First-principles data

Calculations on a single Ru atom adsorbed on Ru(0001) with 5.9 preadsorbed N atoms per nm² (in-plane cell area 1.02 nm²) with optB88-vdW//rev-vdW-DF2 (remark: the same calculation in rev-vdW-DF2 missed its lab check on clean surfaces) yield a formation energy relative to Ru(s) of 1.60 eV and a weakening of adsorption relative to the clean surface (positive if weaker) of 0.34 eV.
With HSE06 hybrid DFT, we obtain for H_i at the Si₃N₄/GaN interface for both polarities of GaN (0.0 Å into the amorphous Si3N4 from interface 2, the N face, (000-1), of GaN against Si3N4, bonded to 1 N at charge +1, bonded to 1 N at charge -1, Fermi level at the VBM of GaN, against H2 molecules) (remark: one site in one model; the H stays a proton, with its electrons on the stack's own atoms; not checked against measurements) an E^f (q = 0) of 0.71 eV and an E^f (q = -1) of 1.45 eV.
With HSE06 (relaxed in HSE06), we obtain for N_O in amorphous In-Ga oxide (In:Ga = 3:1) (O site with original O–In bond lengths of 2.13, 2.21, 2.31 and 2.64 Å, EF at the CBM, referenced to ½N₂ and ½O₂) (remark: a learned potential made the glass; not checked against measurements, and a related check on crystals missed; one site in one model) a defect formation energy E^f[X^q] for q = +1 of 5.40 eV, a defect formation energy E^f[X^q] for q = 0 of 4.61 eV and a defect formation energy E^f[X^q] for q = -1 of 4.36 eV.
With r2SCAN+rVV10//rev-vdW-DF2, we obtain for CH₃CCHCH adspecies on the Si-terminated (011) surface of PtSi (cell axes b < a < c) (remark: the same calculation in rev-vdW-DF2 missed its lab check) a formation energy w.r.t. CH₄(g) + H₂(g) of 3.58 eV.
With rev-vdW-DF2, we obtain for W(C₂H₅)F₃ on W(110) (remark: this method missed its lab check) a formation energy referenced to solid W and gas-phase CH₄, HF and H₂ of -2.20 eV.
With HSE06 hybrid DFT, we obtain for the O-site N dopant in amorphous InGaZnO (In/Ga/Zn = 1/2/1) (O site, d(O–Zn) = 1.87, 1.91 Å and d(O–In) = 1.99 Å in the pristine structure, EF = E_CBM, chemical potentials from ½N₂ and ½O₂) (remark: a learned potential made the glass; not checked against measurements, and a related check on crystals missed; one site in one model; includes a lasting rearrangement of the glass) a defect formation energy E^f[X^q] for q = +1 of 5.28 eV.
Calculations on MoNI₃* on the Mo/N-terminated β-Mo₂N(001) surface with RPBE//rev-vdW-DF2 (remark: the same calculation in rev-vdW-DF2 missed its lab check; the program warned about an electronic state; some starts fell apart, so it may be short-lived) yield a formation energy referenced to solid Mo and gas-phase HI, NH₃ and H₂ of -3.54 eV.
Calculations on CoCp adsorbed on Co/Si-terminated CoSi(100) precovered with 13.7 Si per nm² (in-plane cell area 1.17 nm²) with rev-vdW-DF2 (remark: this method missed its lab check on clean surfaces) yield a formation energy (reference species: Co(s), CH₄(g), H₂(g)) of 4.38 eV and a weakening of adsorption relative to the clean surface (positive if weaker) of 0.11 eV.
Calculations on CH₃NCN* on Si-terminated CoSi₂(111) with RPBE//rev-vdW-DF2 (remark: the same calculation in rev-vdW-DF2 missed its lab check) yield a formation energy referenced to gas-phase CH₄, NH₃ and H₂ of 4.26 eV.
With DD-PBE0, we obtain for the molecular N₂ interstitial defect in amorphous InZnO (In/Zn = 1/5) (at a site beside a void where it rests at charge 0 as an N2 molecule, with N bonded to Zn at 2.26 Å, and N bonded to Zn at 2.44 Å, Fermi level at the conduction band minimum, against N2 gas) (remark: a learned potential made the glass; not checked against measurements; without dispersion; one site in one model; includes a lasting rearrangement of the glass) a defect formation energy E^f[X^q] for q = 0 of 1.68 eV.
With DD-PBE0, we obtain for the O-site F dopant in amorphous InGaZnO (In/Ga/Zn = 5/1/3) (O site, original bond lengths Ga–O 1.92 Å, Zn–O 2.14 Å, In–O 2.26 and 2.28 Å, EF at the CBM, referenced to ½F₂ and ½O₂) (remark: a learned potential made the glass; not checked against measurements; one site in one model) a defect formation energy E^f[X^q] for q = +1 of -0.40 eV and a defect formation energy E^f[X^q] for q = -1 of 0.46 eV.
With optB88-vdW//rev-vdW-DF2, we obtain for SiHCl₂(ads) on Si-terminated MoSi₂(112), tetragonal phase (remark: the same calculation in rev-vdW-DF2 missed its lab check; some starts fell apart, so it may be short-lived) a formation energy referenced to gas-phase HCl, SiH₄ and H₂ of -2.72 eV.
With r2SCAN meta-GGA, we obtain for an extra carbon atom in an interstitial position near the SiO₂/SiC(11-20) boundary (4H polytype) (2.2 Å into the amorphous SiO2 from interface 1, bonded to 1 O + 1 Si at charge +2, bonded to 1 O + 2 Si at charge -2, Fermi level at the VBM of 4H-SiC, against graphite) (remark: one site in one model; includes a wider rearrangement of the stack; not checked against measurements) an E^f (q = +1) of 3.99 eV, an E^f (q = 0) of 4.02 eV and an E^f (q = -1) of 6.96 eV.
Calculations on Ti(CH3CH(CH3)O) adsorbed on Al-terminated γ-TiAl(110) with RPBE//rev-vdW-DF2 (remark: the same calculation in rev-vdW-DF2 missed its lab check) yield a formation energy referenced to solid Ti and gas-phase CH₄, H₂O and H₂ of 1.56 eV.
Calculations on CH₂CHCHCHCHCHCC on Cu(111) with RPBE//rev-vdW-DF2 (remark: the same calculation in rev-vdW-DF2 missed its lab check) yield a formation energy w.r.t. CH₄(g) + H₂(g) of 12.86 eV.
Calculations on CH₃CH₂CH₂ on the Ni/Si-terminated (111) surface of NiSi with RPBE//rev-vdW-DF2 (remark: the same calculation in rev-vdW-DF2 missed its lab check) yield a formation energy w.r.t. CH₄(g) + H₂(g) of 1.57 eV.
Calculations on atomic P adsorbed on Ir(111) with RPBE//rev-vdW-DF2 (remark: the same calculation in rev-vdW-DF2 missed its lab check) yield a formation energy w.r.t. PH₃(g) + H₂(g) of -1.91 eV.
Calculations on CH₂N adspecies on the Si-terminated (011) surface of IrSi (cell axes b < a < c) with optB88-vdW//rev-vdW-DF2 (remark: the same calculation in rev-vdW-DF2 missed its lab check) yield a formation energy referenced to gas-phase CH₄, NH₃ and H₂ of 1.42 eV.
Calculations on atomic H adsorbed on Mo(321) precovered with 7.2 C per nm² (1.11 nm² cell) with r2SCAN+rVV10//rev-vdW-DF2 (remark: the same calculation in rev-vdW-DF2 missed its lab check on clean surfaces; the surface itself rearranges) yield a formation energy with H₂(g) as the reference state of -0.76 eV and a weakening of adsorption relative to the clean surface (positive if weaker) of 0.14 eV.
With DD-PBE0, we obtain for the O-site Cl dopant in amorphous InGaZnO (In/Ga/Zn = 10/1/1) (on O site, pre-defect bond distances 1.86 Å to Ga and 2.18/2.24/2.28 Å to In, EC − EF = 0, w.r.t. ½Cl₂ and ½O₂) (remark: a learned potential made the glass; not checked against measurements; one site in one model; includes a lasting rearrangement of the glass) a defect formation energy E^f[X^q] for q = +1 of 1.98 eV.
Calculations on a single N-for-O substitution in a low-density model of amorphous InGaZnO₄ at 5.24 g/cm³ (mean over 3 sites with 2 In + 1 Ga + 1 Zn around the defect's anion, Fermi level at the conduction band minimum, against ½N2 and ½O2) with HSE06 hybrid DFT (remark: a learned potential made the glass; not checked against measurements, and a related check on crystals missed) yield a defect formation energy E^f[X^q] for q = -1 of 3.58 eV.
With RPBE//rev-vdW-DF2, we obtain for adsorbed BC on Si-terminated C54-TiSi₂(111) (remark: the same calculation in rev-vdW-DF2 missed its lab check) a formation energy referenced to gas-phase BH₃, CH₄ and H₂ of 0.99 eV.
With optB88-vdW//rev-vdW-DF2, we obtain for AlH(iPr-amd) adsorbed on Al/Co-terminated CoAl(110) (iPr-amd: N,N'-diisopropylacetamidinate) (remark: the same calculation in rev-vdW-DF2 missed its lab check) a formation energy referenced to solid Al and gas-phase CH₄, NH₃ and H₂ of 2.71 eV.
Calculations on interstitial O in amorphous In-Ga-Zn-O with an In:Ga:Zn atomic ratio of 1:3:6 (at a site where it rests at charge 0 as a peroxide ion, with O bonded to Ga at 1.95 Å, Zn at 2.00 Å, Zn at 2.23 Å, and O bonded to In at 2.31 Å, In at 2.36 Å, Fermi level at the conduction band minimum, against ½O2) with HSE06 hybrid DFT (remark: a learned potential made the glass; not checked against measurements, and a related check on crystals missed; one site in one model) yield a defect formation energy E^f[X^q] for q = 0 of 1.19 eV.
With r2SCAN+rVV10//rev-vdW-DF2, we obtain for CH₃NH(ads) on Si-terminated WSi₂(112), tetragonal phase (remark: the same calculation in rev-vdW-DF2 missed its lab check) a formation energy referenced to gas-phase CH₄, NH₃ and H₂ of -0.20 eV.
Calculations on CHNH₂ on the Al/Ir-terminated (110) surface of IrAl with rev-vdW-DF2 (remark: this method missed its lab check) yield a formation energy referenced to gas-phase CH₄, NH₃ and H₂ of 0.68 eV.
Calculations on an O vacancy in amorphous In-Zn oxide (In:Zn = 5:1) (mean over 3 sites with 3 In + 1 Zn around the O site, Fermi level at the conduction band minimum, against ½O2) with HSE06 hybrid DFT (remark: a learned potential made the glass; not checked against measurements; some of its traps are shallow in r2SCAN, and may ionise in a larger cell) yield a defect formation energy E^f[X^q] for q = 0 of 3.50 eV.
Calculations on N on O's site in amorphous Ga2O3 (at an O site originally bonded to Ga at 1.83 Å, Ga at 1.93 Å, Ga at 1.95 Å, Fermi level at the conduction band minimum, against ½N2 and ½O2) with DD-PBE0 (remark: a learned potential made the glass; not checked against measurements, and a related check on crystals missed; one site in one model) yield a defect formation energy E^f[X^q] for q = +1 of 6.72 eV and a defect formation energy E^f[X^q] for q = -1 of 2.38 eV.
Calculations on the O-site N dopant in amorphous InGaZnO (In/Ga/Zn = 2/1/3) (O site, host d(O–In) = 2.10, 2.10, 2.26 Å and d(O–Zn) = 2.17 Å, EF = E_CBM, μ = ½E(N₂) and ½E(O₂)) with HSE06 (relaxed in HSE06) (remark: a learned potential made the glass; not checked against measurements, and a related check on crystals missed; one site in one model) yield a defect formation energy E^f[X^q] for q = +1 of 5.32 eV, a defect formation energy E^f[X^q] for q = 0 of 4.79 eV and a defect formation energy E^f[X^q] for q = -1 of 4.27 eV.
With r2SCAN meta-GGA, we obtain for N on O's site in amorphous In-Ga-Zn oxide (In:Ga:Zn = 1:1:2) (at an O site originally bonded to In at 2.04 Å, Zn at 2.07 Å, Zn at 2.10 Å, In at 2.17 Å, Fermi level at the conduction band minimum, against ½N2 and ½O2) (remark: a learned potential made the glass; not checked against measurements, and a related check on crystals missed; a single hole may be bound too weakly; one site in one model) a defect formation energy E^f[X^q] for q = 0 of 4.51 eV.
With HSE06 hybrid DFT, we obtain for an interstitial O2 molecule in amorphous In-Ga oxide (In:Ga = 1:2) (at a site beside a void where it rests at charge 0 as a triplet O2 molecule, with O bonded to no metal, and O bonded to no metal, Fermi level at the conduction band minimum, against O2 gas) (remark: a learned potential made the glass; not checked against measurements, and a related check on crystals missed; without dispersion; one site in one model) a defect formation energy E^f[X^q] for q = 0 of 1.95 eV, a defect formation energy E^f[X^q] for q = -1 of 0.47 eV and a defect formation energy E^f[X^q] for q = -2 of -0.17 eV.
With HISS, we obtain for an O vacancy near the interface of SiO2 on Si(001) (model 3) (5.6 Å into the amorphous SiO2 from interface 1, at a site bonded to 2 Si, Fermi level at the VBM of Si, against O2 molecules) (remark: one site in one model; not checked against measurements) an E^f (q = +2) of 7.51 eV and an E^f (q = 0) of 6.41 eV.